First-principles data

ωB97M-V//ωB97X-D3(BJ) gives the gas-phase dissociative electron attachment e⁻ + MoF5(NHMe) → MoF4(NHMe) + F⁻ (remark: not checked against measurements) a thermochemical threshold energy at 0 K of -0.23 eV.
LAK on r2SCAN geometries gives a Ga atom (bonded to 4 O; 3.59 Å from the defect) at an O vacancy (charge 0; the missing O was bonded to 3 In; nearest metals In at 1.7 Å, In at 1.8 Å, In at 2.2 Å, In at 3.2 Å and Ga at 3.6 Å) in amorphous In-Ga-Zn-O (In:Ga:Zn = 3:1:1) (remark: such values missed their lab check; a learned potential made the glass) a quadrupole coupling C_Q of ⁷¹Ga of -18.0 MHz.
HISS predicts that the F_O defect in amorphous InGaZnO4 with a low mass density of 4.75 g cm⁻³ (mean across sites, EF at CBM, reservoirs ½F2 and ½O2) (remark: a learned potential made the glass; not checked against measurements) has a formation energy (charge +1) of -0.30 eV.
binary-encounter-Bethe (BEB) theory on Hartree-Fock orbitals with an ωB97M-V threshold predicts that gaseous AlMe3(NMe3) (name: trimethyl(trimethylamine)aluminium) (remark: not checked against measurements) has a total electron-impact ionization cross section at 70 eV of 22.8 Å², a total electron-impact ionization cross section at 100 eV of 22.0 Å², a total electron-impact ionization cross section at 200 eV of 17.2 Å², a total electron-impact ionization cross section at 500 eV of 9.96 Å² and a total electron-impact ionization cross section at 1000 eV of 6.00 Å².